First-principles data

1. VMo3 [P4/mmm], (101) surface: r2SCAN E_surf 3.34 J m-2
2. trigonal Ba₃Hf₂SnO₉ [P3̄m1]: r²SCANh volume 14.3 Å^3/atom
3. Ba2Mn2CP2 [C2/m]: r2SCAN crystal density 4.57 g/cm³, formation energy with respect to competing phases 73 meV/atom, cohesive energy Ec 4.33 eV/atom, N(EF) 0.19 per eV per atom
4. rhombohedral Li₃CuMo₂O₈ [R3̄m]: r2SCAN enthalpy of formation -2.06 eV/atom
5. tetragonal K₂Na₂PdH₄ [I4/mmm]: r²SCAN+rVV10 magnetic moment per atom 0.00 μB/atom
6. rhombohedral Zr₆Be₇B₁₆ [R3̄m]: r2SCAN enthalpy of formation -0.59 eV/atom
7. CsLaZn3Te5 [R3m]: r2SCAN magnetic moment per atom 0.00 μB/atom
8. tetragonal YC₂ (yttrium dicarbide) [P4₂/mnm]: PBE magnetic moment per atom 0.00 μB/atom
9. HfFeCo2 [Fm-3m]: r2SCAN volume 13.7 Å^3/atom
10. rhombohedral ScTi₃TaC₅ [R3m]: r2SCAN calculated electronic band gap 0.00 eV
11. Li15Zn2Si3 [R-3m]: PBE volume 15.2 Å^3/atom
12. monoclinic Na₄FeO₃ [Cm]: r2SCAN crystal density 2.97 g/cm³, formation energy with respect to competing phases 84 meV/atom, cohesive energy Ec 3.59 eV/atom; vs experiment: Na4FeO3 (Cc): density 2.75 g/cm³ (single crystal)
13. trigonal Na₂MnTeO₆ [P3̄1c]: PBE largest atomic magnetic moment 2.38 μ_B, saturation magnetization 0.00 T, ferromagnetic stabilization energy relative to the lowest competing magnetic order -8 meV per magnetic atom
14. D022 VNi₃ [I4/mmm]: anisotropic Eliashberg theory in r²SCAN anisotropic Eliashberg Tc (r2SCAN) 0.0 K
15. Cs2AgGaBr6 [P-3m1]: HSEsol enthalpy of formation -1.26 eV/atom
16. hexagonal Zr₅AlSb₃ [P6₃/mcm]: r2SCAN enthalpy of formation -0.80 eV/atom
17. trigonal CsAu₃S₂ [P3̄m1]: DD-r²SCANH with spin-orbit coupling calculated electronic band gap 2.88 eV
18. LiCrO(SO4) [P-1]: r²SCAN+U volume 10.6 Å^3/atom
19. monoclinic KPH₂ [P2₁/m]: G0W0 from r²SCAN, before the exciton calculated G₀W₀ quasiparticle gap (excitonic effects neglected) 4.41 eV
20. Ti2Co2Sn [P4/mbm]: r2SCAN (remark: the magnetic order is undecided) magnetic moment per atom 0.07 μB/atom
21. quaternary Heusler MnFeCoGa [F-43m]: r2SCAN volume 12.1 Å^3/atom
22. trigonal NiMn₂F₆ [P3̄1m]: r²SCAN+U largest atomic magnetic moment 4.26 μ_B, saturation magnetization 0.86 T, ferromagnetic stabilization energy relative to the lowest competing magnetic order -32 meV per magnetic atom
23. Cs3FeO4 [P212121]: r²SCAN+U crystal density 4.82 g/cm³, formation energy with respect to competing phases -10 meV/atom
24. orthorhombic CsNb₄Br₁₁ [Pmma]: r²SCAN+rVV10 crystal density 5.30 g/cm³, formation energy with respect to competing phases -6 meV/atom, cohesive energy Ec 3.99 eV/atom